With MACE-MPA-0 (machine-learned potential), we obtain for the (110) surface of NpSe (Fm-3m) (10.1 Å film) a specific surface energy of 1.08 J/m².
Calculations on the (100) surface of Zr2ZnN (No. 63) (4.9 Å film) with DFT (PBEsol) yield a specific surface energy of 2.21 J/m².
Calculations on the (100) surface of SrPtCuAs2 (No. 129) (6.5 Å film) with r2SCAN+SOC (remark: doubtful: it includes the strain energy of another functional's geometry) yield a specific surface energy of 0.87 J/m².
With r2SCAN meta-GGA, we obtain for the (001) surface of TiNb2Ge6 (No. 21) (13.5 Å film) a specific surface energy of 1.95 J/m².
Calculations on the (100) surface of HfRhNiZn (No. 119) (10.1 Å film) with AM05 (remark: doubtful: it includes the strain energy of another functional's geometry) yield a specific surface energy of 2.39 J/m².
With PET-MAD-S 1.6 (machine-learned potential), we obtain for the (110) surface of Zr3Ag5 (No. 123) (11.8 Å film) a specific surface energy of 1.28 J/m².
Calculations on the (110) surface of Sn4GeTe5 (I4) (13.9 Å film) with DFT-LDA (remark: doubtful: it includes the strain energy of another functional's geometry) yield a specific surface energy of 0.36 J/m².
Calculations on the (110) surface of Hf4CN3 (No. 123) (11.3 Å film) with HSE12s (remark: doubtful: it includes the strain energy of another functional's geometry) yield a specific surface energy of 1.70 J/m².
With DFT (PBEsol), we obtain for the (100) surface of AgCuSb (No. 139) (4.2 Å film) a specific surface energy of 0.77 J/m².
With DFT (PBEsol), we obtain for the (100) surface of Cs3TaO4 (No. 121) (12.2 Å film) a specific surface energy of 0.23 J/m².
Calculations on the (001) surface of NbW6Mo5 (No. 71) (6.7 Å film) with DFT (PBEsol) yield a specific surface energy of 3.47 J/m².
With TM, we obtain for the (010) surface of Cd5SSeTe3 (No. 8) (6.7 Å film) (remark: doubtful: it includes the strain energy of another functional's geometry) a specific surface energy of 0.34 J/m².
Calculations on the (11-20) surface of Sr6Pt2Au (P-31m) (11.1 Å film) with HSE06 hybrid DFT (remark: doubtful: it includes the strain energy of another functional's geometry) yield a specific surface energy of 0.57 J/m².
Calculations on the (010) surface of Al2Si2O7 (No. 14) (14.0 Å film) with N12-SX (remark: doubtful: it includes the strain energy of another functional's geometry) yield a specific surface energy of 1.18 J/m².
Calculations on the (10-10) surface of Mg2ScPd2 (No. 164) (11.7 Å film) with r2SCAN+SOC (remark: doubtful: it includes the strain energy of another functional's geometry) yield a specific surface energy of 1.28 J/m².
Calculations on the (100) surface of Mn5Co (No. 65) (3.5 Å film) with LDA+SOC (remark: doubtful: it includes the strain energy of another functional's geometry) yield a specific surface energy of 4.28 J/m².
With r2SCAN+D3(BJ), we obtain for the (100) surface of Sr2IrO3 (No. 71) (7.3 Å film) a specific surface energy of 1.43 J/m².
Calculations on the (010) surface of barium nickel fluoride (No. 36) (7.2 Å film) with DFT (PBEsol) yield a specific surface energy of 0.29 J/m².
With r2SCAN+SOC, we obtain for the (10-10) surface of Sc6PtTe2 (No. 189) (13.4 Å film) (remark: doubtful: it includes the strain energy of another functional's geometry) a specific surface energy of 0.84 J/m².
With HSE06 hybrid DFT, we obtain for the (100) surface of IrAlO4 (No. 65) (9.3 Å film) (remark: doubtful: it includes the strain energy of another functional's geometry) a specific surface energy of 2.44 J/m².
Calculations on the (100) surface of YFe4Si2 (No. 136) (10.5 Å film) with HISS (remark: doubtful: it includes the strain energy of another functional's geometry) yield a specific surface energy of 1.99 J/m².
Calculations on the (10-10) surface of diniobium carbide (No. 164) (8.1 Å film) with r2SCAN meta-GGA (remark: doubtful: it includes the strain energy of another functional's geometry) yield a specific surface energy of 3.25 J/m².
Calculations on the (100) surface of orthorhombic CaVO3 (Pnma) (5.3 Å film) with DFT (PBEsol) yield a specific surface energy of 1.05 J/m².
With optB88-vdW, we obtain for the (11-20) surface of BaZn2Sb2 (No. 164) (9.1 Å film) (remark: doubtful: it includes the strain energy of another functional's geometry) a specific surface energy of 0.55 J/m².